First-principles data

compound	system	functional	remark	absolute height of the 1st of 2 peaks in the oxygen K-edge absorption spectrum [Mb]	O K-edge absorption cross section at the 2nd of 2 peaks [Mb]
glassy InGaZnO4	O atom (neighbours Ga at 1.85 Å (which has 4 O), Zn at 2.11 Å (4 O), Zn at 2.14 Å (4 O), In at 2.17 Å (6 O)), defect-free, melt-quenched sample 2, broadened by 1 eV, energy scale aligned to the experimental peak of ZnO	LAK with a full core hole on r2SCAN geometries	not checked against measurements; a learned potential made the glass	1.24	0.80